We ran HSE06 ΔSCF on a Si atom (bonded to 4 O at 1.57 to 1.75 Å; 2.6 Å from the defect's centre; 1.1 Å into the amorphous SiO2 from the interface) at an O vacancy (charge +2; 1.9 Å into the amorphous SiO2 from the interface) in a stack of m-HfO2(001)/a-SiO2 heterostructure (remark: atoms' shifts narrowly missed their lab check; one small model of the interface; includes a wider rearrangement of the stack; the frozen core made Si's shifts 12% too large in test molecules) and found that its ΔEB(Si 2p) relative to the same atom in the defect-free system is 1.35 eV.
When a Si atom (bonded to 3 Si at 2.34 to 2.39 Å and 1 P at 2.35 Å; bonded to the added P; 2.4 Å into the Si from the interface) at P on Si's site with added H (charge +2; 2.7 Å into the Si from the interface) in a stack of SiO2/Si(001) interface is calculated with r²SCAN ΔSCF on HSE06 geometries (remark: atoms' shifts narrowly missed their lab check; one small model of the interface; the frozen core made Si's shifts 12% too large in test molecules), the Si 2p binding energy minus its mean over interior atoms of the silicon without the defect is 1.20 eV.